First-principles data

K₃ScV₂O₈ in P3̄m1; DFT (r2SCAN); density ρ 3.06 g/cm^3; decomposition energy (negative if stable) -32 meV atom⁻¹; cohesive energy 5.55 eV/atom
Cs₃Nb₂Cl₁₅ in P321; r2SCAN+rVV10; density ρ 2.76 g/cm^3; decomposition energy (negative if stable) 65 meV atom⁻¹; cohesive energy 3.47 eV/atom